DFT results

We ran evGW@r2SCAN on PdSe5SF2 (P1) and found that its calculated min. direct gap is 2.324 eV.
When InZnSbSe (R3m) is calculated with PBEsol, the lowest Γ-point phonon frequency excluding acoustic modes (imaginary reported as negative) is 34.17 cm⁻¹.
When ruthenium iridium rhodium silicide (Ru4IrRhSi2) (P-4m2) is calculated with vdW-DF-cx, the DOS within ~0.2 eV of EF is 1.084 states/eV per atom.
We ran TM on intermetallic TaNiPt (C2/m) (pressurized to 4.5 GPa) (remark: doubtful: the average over energy may be far from the value at the Fermi level itself, and can even change the other way) and found that its DOS within ~0.4 eV of EF is 0.469 states/eV per atom.
We ran PBEsol+SOC on C15 Co2Ta and found that its net magnetic moment μ is 0.22 μ_B/atom.
When ScB3N4 (P-43m) (P-42m-ordered) is calculated with HSE06, the energy at which optical absorption first reaches 10 per micrometre is 4.944 eV, the R at 589 nm is 15.80 %, the index of refraction at 589 nm is 2.319, the k at 589 nm is 0.000 and the index of refraction at 193 nm is 3.267.
We ran CHGNet 0.3.0 (machine-learned potential) on PdB2SiO6 (R-3) and found that its V/N is 9.1 Å^3/atom.
When Ca2AgAuAs2 (P-6m2) is calculated with MACE-MPA-0 (machine-learned potential), the formation enthalpy is -0.80 eV per atom.